DFT results

## Fr3Co2Cl8 (R-3m)
r2SCAN+U+rVV10 results
DOS(EF) (with SOC): 0.67 per eV per atom

## Mg2Rh2Zn (P4/mbm)
r2SCAN meta-GGA results
compression modulus: 109 GPa